First-principles data

We ran r2SCAN ΔSCF on r2SCAN+rVV10 geometries on a Cl atom (bonded to Si, and to Hf of the surface; accepting an H bond from O; one of 2 alike) of intact adsorbed SiCl4 on hydroxylated m-HfO$_2$(001) at a bridging OH coverage of 7.6 nm⁻² (coverage 0.95 per nm²) (remark: not checked against measurements) and found that its Cl 2p3/2 XPS chemical shift referenced to the Cl atom bonded to Si in the free SiCl$_4$ molecule is -2.78 eV, its initial-state component of the Cl 2p3/2 binding energy shift with respect to Cl bound to Si in gaseous SiCl$_4$ is -1.16 eV and its final-state contribution to the Cl 2p3/2 core-level shift relative to Cl bonded to Si in gas-phase SiCl$_4$ is -1.62 eV.

We ran HSE06 ΔSCF on r2SCAN+rVV10 geometries on a Cl atom (bonded to B) of intact adsorbed BCl3 on clean amorphous Al$_2$O$_3$ (coverage 0.90 per nm²) (remark: not checked against measurements; one small patch, and a learned potential made the glass; at best metastable, as a reacted form is lower; a bond of the surface opens) and found that its Cl 2p3/2 XPS chemical shift referenced to the Cl atom bonded to B in the free BCl$_3$ molecule is -1.71 eV.